First-principles data

Th$_2$N$_2$Se (P$\bar{3}$m1) | HSE06, on r2SCAN's cells | dE_g/dP (HSE06) -10 meV per GPa | volume deformation potential a$_V$ of the HSE06 gap 1.19 eV